r²SCAN run on Ac2O3 (Cmcm, no. 63) finished: E_form = -3.6 eV atom⁻¹
r2SCAN's bands fitted to HSE06's (with spin-orbit coupling) run on CsLa2ZnTe4I (I4/mcm, no. 140), temperature: 900, bands: hse06, doping: 19 finished: band gap (+) or band overlap (−) of the band structure used, in HSE06 with SOC = 1.23 eV
Eliashberg theory (on r2SCAN's linear response, with PBEsol's spin-orbit correction) run on Nb3W (Pmma, no. 51) finished: linear specific heat coefficient γ_el (r2SCAN, incl. any SOC correction) = 19.28 mJ/(mol K²), superconducting transition temperature from anisotropic Eliashberg theory in r2SCAN, including any correction for spin-orbit coupling = 6.9 K, electron-phonon coupling strength = 0.85, superconducting critical temperature T_c from the isotropic Eliashberg equations = 6.6 K, spread of the SC gap Δ(k) over the FS (r2SCAN, incl. any SOC correction) = 32 %, clean-limit London penetration depth (r2SCAN, with any spin-orbit correction) = 35 nm
r2SCAN+rVV10 run on InTe (Fm-3m) finished: minimum plasma frequency over polarization directions = 6.80 eV, E_p,mid/E_p,max of the three principal plasma energies = 1, fraction of incident solar radiation absorbed by a flat surface = 38 %, luminous transmittance in daylight (10 nm film) = 29 %, plasmonic figure of merit −ε′/ε″ at 633 nm = 0.00, spectral reflectance at 633 nm = 29 %